At the EV93 level, a thin (010)-oriented layer of V₃W₃Cr₂ (~8 Å thick ({110} of the parent tetragonal lattice), outermost V replaced by Nb) shows a calculated VBM–CBM gap of 0.00 eV.